compound & symmetry & case & method & remark & result \\
\hline
PbZnTe2 & P3m1 & free-standing 2D crystal, 1L & r²SCAN & - & electron effective mass 0.14 mₑ \\
Ag2CrGaF8 & Cmmm & (010) surface, 3.8 Å film & r²SCAN+rVV10 & doubtful: it includes the strain energy of another functional's geometry & surface energy σ 0.22 J/m² \\
PtSnSe & Pca2_1 & - & PET-OMat-S (machine-learned potential) & - & Hill-averaged shear modulus GH 49.23 GPa; VRH Young's modulus 127.6 GPa; polycrystalline Poisson's ratio ν (Hill average) 0.296; longitudinal wave velocity of the polycrystalline aggregate 4.093 km/s; shear sound speed (polycrystalline) 2.203 km/s; Debye temperature from elastic wave velocities 263.6 K \\
LaPdZnGe2 & I-4m2 & neutral missing germanium atom, supercell size: 25 atoms, reference: pure elements & r²SCAN+SOC & doubtful: it includes the strain energy of another functional's geometry & E_f 1.74 eV \\
MgZnSe2 & Cm & neutral O interstitial, 24-atom cell & SCAN & - & calculated largest gap near EF 2.246 eV; calculated E_gap (HOMO-LUMO) 2.246 eV \\
(10-10)-oriented WNi2 surface & P6/mmm & 14.0 Å thick & BEEF-vdW & - & surface energy σ 2.63 J/m² \\
V6Ge2P & P31m & neutral vanadium-on-germanium antisite defect, supercell size: 27 atoms, reference: pure elements & OFR2 & doubtful: it includes the strain energy of another functional's geometry & E_f 1.10 eV \\
Ga3Al2B10P15 & P1 & near configuration & r²SCAN & doubtful: the reference from which the result counts may be unsound & E_int of the pair (< 0 for attraction) 0.138 eV \\
Cd5ZnS6 & Pm & Al substituting for Cd (site 1 of 5), 1 in 20 & r²SCAN & doubtful & ΔE_sub 0.22 eV \\
Be2BO3F & R-3c & Sn substituting for B, 1 in 6 & r²SCAN & - & total spin magnetic moment of the cell 1 Bohr magnetons \\
YLu2TaO7 & Cmcm & neutral missing yttrium atom, supercell size: 44 atoms & r²SCAN & - & calculated largest gap near EF 3.571 eV; calculated E_gap (HOMO-LUMO) 0.000 eV \\
HfZrTa2Te8 & P-3m1 & sulfur-on-tellurium substitution (site 1 of 4), 1-in-24 replacement & r²SCAN+D3(BJ)-ATM & - & ΔE_sub -0.98 eV \\